Crystal  Case  Theory  Remark  Result
oxidation of the Ge-Si bond of Ge(SiH3)2(OH)-SiH3, a molecular model of SiGe, by CH₃C(O)OOH with HF in aqueous solution  3 more explicit waters, c(etchant) = 1 mol/L, etchant preassembled, oxidation in one step  ωB97M-V/C-PCM//B3LYP-D4  this method missed its lab check  G_rel of the reactant complex (RC) at 25 °C, with the infinitely separated reactants set to zero 19.8 kJ/mol; ΔG‡ relative to separated reactants for Ge-O bond formation, Si-O bond formation, Ge-Si bond breaking, O-O bond breaking and H transfer, 25 °C 72.5 kJ/mol; ΔG(separated reactants → product complex) at 25 °C -430.5 kJ/mol
the aqueous cleavage of the Si-Sb bond of SiF3-SbH2 (a cluster model of antimony-doped silicon) by F⁻  3 further explicit waters, etchant at 1 mol/L, associative path  ωB97M-V/C-PCM//B3LYP-D4  this method missed its lab check  G_rel of the reactant complex (RC) at 25 °C, with the infinitely separated reactants set to zero 36.4 kJ/mol; free-energy difference at 25 °C (first intermediate, an adduct, minus separated reactants) -27.1 kJ/mol; Gibbs energy of the Si–O bond-forming transition state (TS2) at 25 °C measured from the reactants at infinite separation -14.0 kJ/mol; ΔG(separated reactants → adduct Int2) at 25 °C -23.2 kJ/mol; Gibbs free energy of TS3 (Si-Sb bond cleavage) relative to the separated reactants at 25 °C -2.4 kJ/mol; G_rel of intermediate 3 (bond cleaved, new substituent on the central atom, 25 °C, zero at isolated reactants) -27.6 kJ/mol
HF-induced splitting of the Si–N bond in a water-solvated silicon nitride cluster (Si(OH)3-NH2)  associative pathway, 2 additional explicit waters, etchant concentration 1 mol/L  ωB97M-V/SMD//B3LYP-D4  this method missed its lab check  G_rel of the reactant complex (RC) at 25 °C, with the infinitely separated reactants set to zero 3.5 kJ/mol; relative Gibbs energy of TS1 (Si-F formation, 25 °C, separated reactants taken as zero) 18.8 kJ/mol; ΔG_IM relative to the sum of the isolated reactants (adduct intermediate, T = 25 °C) -47.8 kJ/mol; Gibbs free energy of TS2 (Si–N bond cleavage) relative to the separated reactants at 25 °C -25.9 kJ/mol; ΔG(separated reactants → product complex) at 25 °C -50.3 kJ/mol
hydrolytic Zr–N bond cleavage with H3O⁺ in acidic aqueous solution (oxidised zirconium nitride surface modelled as a ZrF3-NH2 cluster)  3 more waters included explicitly, 1 mol dm⁻³ etchant, proceeds by hydrolysis  DLPNO-CCSD(T)/CBS//B3LYP-D4 plus ωB97M-V/SMD solvation  this method missed its lab check; includes the metal's uptake of water; the metal may hold too few waters  G_rel of the reactant complex (RC) at 25 °C, with the infinitely separated reactants set to zero -159.9 kJ/mol; ΔG(TS) relative to separated reactants (Zr–N bond breaking, H transfer, 25 °C) -113.5 kJ/mol; ΔG(separated reactants → product complex) at 25 °C -174.5 kJ/mol
the aqueous cleavage of the Al-P bond of AlCl2(H2O)-PH2 (a cluster model of AlP) by HCl  3 further explicit waters, etchant at 1 mol/L, its parts already together, a path on which the metal first binds the new group  ωB97M-V/C-PCM//B3LYP-D4  this method missed its lab check; includes the metal's uptake of water; the metal may hold too few waters  G_rel of the reactant complex (RC) at 25 °C, with the infinitely separated reactants set to zero 1.6 kJ/mol; Gibbs free energy change from the isolated reactants to the first transition state, which involves hydrogen transfer, at 25 °C 16.4 kJ/mol; Gibbs free energy of Int-1 referenced to reactants at infinite separation, bond whole, no new group besides water on the metal, T = 25 °C -117.0 kJ/mol; Gibbs energy of the Al–Cl bond-forming transition state (TS2) at 25 °C measured from the reactants at infinite separation -62.8 kJ/mol; ΔG(separated reactants → Int2) at 25 °C, with the bond still intact and a new ligand other than water on the metal -100.7 kJ/mol; Gibbs free energy of TS3 (Al-P bond cleavage) relative to the separated reactants at 25 °C -95.0 kJ/mol
the aqueous oxidation of the Si-Si bond of SiH2(SiH3)-SiH3 (a cluster model of silicon) by H2O2  6 further explicit waters, etchant at 1 mol/L, multistep oxidation  LC-ωPBE-D3(BJ)/SMD//B3LYP-D4  this method missed its lab check  G_rel of the reactant complex (RC) at 25 °C, with the infinitely separated reactants set to zero 28.0 kJ/mol; relative Gibbs energy of TS1 (Si-O formation, 25 °C, separated reactants taken as zero) 94.9 kJ/mol; ΔG(INT) vs. separated reactants (bond intact, 25 °C) 93.8 kJ/mol; ΔG(TS2) vs. separated reactants (Si–O formation, Si–Si and O–O scission, H transfer, 25 °C) 144.3 kJ/mol; ΔG(separated reactants → product complex) at 25 °C -453.0 kJ/mol
the aqueous cleavage of the B-N bond of B(NH2)2-NHB(NH2)2 (a cluster model of boron nitride) by acid hydrolysis with H3O⁺  3 further explicit waters, etchant at 1 mol/L, associative path  ωB97M-V/C-PCM//B3LYP-D4  this method missed its lab check  G_rel of the reactant complex (RC) at 25 °C, with the infinitely separated reactants set to zero -5.2 kJ/mol; relative Gibbs energy of TS1 (B-O formation, 25 °C, separated reactants taken as zero) 20.6 kJ/mol; free-energy difference at 25 °C (first intermediate, an adduct, minus separated reactants) 4.2 kJ/mol; free energy of the hydrogen-transfer transition state TS2 with respect to the isolated reactants at 25 °C 12.6 kJ/mol; ΔG(separated reactants → adduct Int2) at 25 °C -33.3 kJ/mol; Gibbs free energy of TS3 (H transfer) relative to the separated reactants at 25 °C -26.9 kJ/mol
NH4⁺-assisted cleavage by F⁻ of the Si–N bond in a Si(CH3)3-NHSiH3 cluster representing SiCN in water  3 additional explicit water molecules, 1 M preassociated etchant, associative pathway  PBE0-D3(BJ)/SMD//B3LYP-D4  this method missed its lab check  G_rel of the reactant complex (RC) at 25 °C, with the infinitely separated reactants set to zero 20.2 kJ/mol; relative Gibbs energy of TS1 (Si-F formation, 25 °C, separated reactants taken as zero) 76.4 kJ/mol; ΔG_IM relative to the sum of the isolated reactants (adduct intermediate, T = 25 °C) 52.3 kJ/mol; ΔG(separated reactants → product complex) at 25 °C 7.0 kJ/mol